With DFT-PBEsol, we obtain for AuAsO4 (C2/c) a cell volume per atom of 16 Å³ per atom.
With PET-OMat-S (machine-learned potential), we obtain for Ta4Zr (I4/m) a cell volume per atom of 19 Å³ per atom.